Computed values

crystal & space group & case & functional & remark & result \\
\hline
PdAu & R-3m & - & PET-OMat-S (machine-learned potential) & - & atomic volume 16.6 A^3/atom \\
RbLaAu$_4$O$_8$ & I-4 & under biaxial strain of -1.2% in the (001) plane & DFT (PBEsol) & - & relative change in the (001) interplanar spacing 0.912 % \\
Mn$_2$NF & R-3m & - & DFT (PBEsol) & not the ground state & density of states N(E) averaged over approximately E$_F$ ± 0.2 eV 0.538 states/eV per atom; mean carrier speed at the Fermi energy 2.786 10⁵ m/s; spin polarization near E$_F$ 1.94 %; maximum site-projected spin moment 2.778 Bohr magnetons \\
MgPbSn & Fmmm & - & DFT-LDA & without LO-TO splitting & top zone-centre optical mode 302 1/cm \\
CaLaRu$_2$O$_6$ & Fm-3m & - & SevenNet-l3i5 (machine-learned potential) & - & longitudinal acoustic velocity (polycrystalline average) 5.982 km/s; S-wave velocity of the polycrystalline material 2.689 km/s; elastic-constant Debye temperature T$_D$ 389.7 K \\
NiAgCuAl & F-43m & - & SevenNet-0 (machine-learned potential) & without LO-TO splitting & top zone-centre optical mode 227 1/cm \\
W$_5$Ge$_4$Si$_6$ & Cm & under biaxial strain of -2% in the (001) plane & DFT (PBEsol) & - & density of states N(E) averaged over approximately E$_F$ ± 0.4 eV 0.178 states/eV per atom; mean in-plane normal stress in the tension-positive convention -11.29 GPa \\
MgSnSi$_2$O$_7$ & C2 & - & r2SCAN meta-GGA & - & atomic volume 11.3 A^3/atom \\